Relaxed structures from a DFT study of the gas-phase reaction MoCp2 + SiH(OSiH3)3 → MoH(Si(OSiH3)3)Cp2; second reactant: a molecular model of a hydride, surface modeled: silica

They can include metastable forms and fragments. Learned potentials proposed many of the starting structures.

A free molecule (10 C, 20 H, 1 Mo, 3 O and 4 Si atoms, singlet), relaxed in ωB97X-D3(BJ):
38
pbc="F F F"
Mo 0.77 -1.036 -0.174
C 1.803 0.641 -1.387
H 1.422 1.644 -1.569
C 1.614 -0.491 -2.224
H 1.031 -0.513 -3.142
C 2.366 -1.569 -1.66
H 2.452 -2.567 -2.085
C 3.015 -1.114 -0.467
H 3.695 -1.679 0.166
C 2.658 0.255 -0.309
H 2.975 0.908 0.501
C -1.435 -1.633 0.205
H -2.297 -0.969 0.209
C -0.647 -2.001 1.339
H -0.774 -1.599 2.341
C 0.328 -2.959 0.934
H 1.037 -3.47 1.581
C 0.131 -3.172 -0.468
H 0.698 -3.864 -1.088
C -0.949 -2.35 -0.918
H -1.349 -2.295 -1.928
H 1.044 -0.333 1.33
Si 0.913 3.032 2.117
H -0.28 3.663 2.739
H 1.942 4.077 1.881
H 1.466 2.023 3.061
O 0.559 2.347 0.674
Si -0.417 1.046 0.343
O -1.393 0.97 1.691
Si -2.89 1.597 1.916
H -3.881 0.877 1.068
H -3.255 1.395 3.342
H -2.948 3.046 1.596
O -1.454 1.631 -0.82
Si -1.877 1.207 -2.334
H -2.881 2.181 -2.829
H -2.482 -0.152 -2.377
H -0.708 1.225 -3.255

The reactants' complex (10 C, 20 H, 1 Mo, 3 O and 4 Si atoms, triplet), relaxed in ωB97X-D3(BJ):
38
pbc="F F F"
Mo -1.406 1.085 1.341
C -1.497 2.62 -0.424
H -1.774 2.344 -1.441
C -2.399 3 0.612
H -3.478 3.106 0.511
C -1.628 3.256 1.797
H -2.014 3.63 2.745
C -0.246 3.022 1.475
H 0.605 3.168 2.139
C -0.179 2.632 0.101
H 0.723 2.372 -0.45
C -0.725 -1.128 1.678
H 0.187 -1.562 1.273
C -1.996 -1.156 1.049
H -2.208 -1.597 0.076
C -2.931 -0.493 1.901
H -3.998 -0.382 1.713
C -2.224 -0.05 3.072
H -2.664 0.43 3.945
C -0.85 -0.445 2.924
H -0.053 -0.293 3.651
Si 2.618 -0.175 0.239
H 2.114 0.669 1.348
H 4.023 0.183 -0.072
H 2.555 -1.607 0.636
O 1.715 0.068 -1.11
Si 0.595 -0.678 -2.029
H -0.593 0.166 -2.186
O 0.162 -2.092 -1.354
Si 0.782 -3.612 -1.249
H 2.175 -3.628 -1.77
H 0.781 -4.026 0.175
H -0.056 -4.543 -2.043
O 1.269 -0.959 -3.486
Si 2.808 -0.852 -4.062
H 3.767 -1.406 -3.071
H 3.156 0.565 -4.335
H 2.881 -1.637 -5.317
